Computed values

r2SCAN predicts that Fe$_{3}$Sb (Pmmn) has a bulk modulus B$_{0}$ of 45 GPa. HSE06 predicts that Li2Nb4O11 (Cc) has an enthalpy of formation of -2.67 eV/atom. r2SCAN+rVV10 predicts that Dy$_{2}$MgTiO$_{6}$ (P2$_{1}$/c) has a mass per unit volume of 7.36 g/cm3 and a formation energy with respect to competing phases of -21 meV atom⁻¹. r2SCAN predicts that Cu$_{5}$HgSn$_{2}$Te$_{4}$Se$_{4}$ (P-42m) has an Allen-Dynes logarithmic average frequency ω$_{ln}$ calculated with the r2SCAN functional of 8.6 meV and an electron–phonon coupling constant times mean square phonon energy of 22 meV². r2SCAN gives SrThP$_{2}$ (R-3m) an ion-clamped dielectric constant of 10.67. r2SCAN gives Ga$_{3}$PTe$_{3}$ (Cc) a volume of 28.0 Å^3/atom. HSE06 gives La$_{2}$BiTh$_{2}$O$_{3}$NTe (Pm) an enthalpy of formation of -2.71 eV/atom. r2SCAN predicts that the (001) surface of WMo2Tc3Al (P4/nmm) has a γ$_{surf}$ of 2.62 J m-2. r2SCAN gives a (001) slab of MoTeSe (Pbca) an ionization potential (IP) of 5.18 eV. r2SCAN gives Al$_{2}$O$_{3}$ (C2/m) an ion-clamped dielectric constant of 2.70, a lowest optical phonon frequency at Γ of 65 cm-1 and an ω$_{max}$(Γ) with LO–TO splitting of 1199 cm-1. When Al2O3 (phase not stated) is measured, the electronic permittivity is 3.05. r2SCAN gives Y$_{2}$Ti$_{3}$O$_{9}$ (P2$_{1}$2$_{1}$2$_{1}$) an enthalpy of formation of -3.54 eV/atom. r2SCAN+D4 gives Mo$_{2}$CF$_{2}$ (P-3m1) (temperature: 300) a four-phonon scattering rate of heat-carrying phonons normalized to their total rate at 300 K (Boltzmann equation, r2SCAN functional) of 5.2 % and a phonon MFP at 50% of cumulative κ$_{L}$ at 300 K from the Boltzmann transport equation with r2SCAN of 29.0 nm. PBEsol, with HSE06's band energies gives chalcopyrite CuAlS$_{2}$ (carriers: electrons) a μ$_{e}$ (best axis, full e–ph matrix elements) of 550 cm2/V·s, an ab-plane electron mobility μ$_{e}$ for tetragonal, trigonal or hexagonal symmetry of 550 cm2/V·s, an electron mobility along the c axis of a tetragonal, trigonal or hexagonal crystal of 430 cm2/V·s, an electron mobility weighted by the density-of-states effective mass to the power 3/2 of 67 cm2/V·s, an electron momentum relaxation time of 80 fs and an n-type Seebeck coefficient magnitude predicted by that model for 10¹⁸ carriers/cm³ of 290 μV/K. Meep, on r2SCAN with the gap of HSE06 predicts that La$_{5}$Si$_{3}$O$_{13}$ (P6$_{3}$/m) has a wire-grid polarizer extinction ratio at 248 nm of 0.3 dB and a 248 nm transmittance as a wire-grid polarizer of 99 %. r2SCAN+rVV10 predicts that a (0001) slab of Ba$_{5}$Pd$_{4}$Cu$_{4}$ (R-3m) has a γ$_{surf}$ of 0.28 J m-2. r2SCAN, with independent particles predicts that Y2Pt3Cu (R-3m) has a film extinction coefficient at 193 nm of 1.79, an optical constant n of the film at a wavelength of 193 nm of 1.74 and a thickness for OD 3 at 193 nm of 60 nm.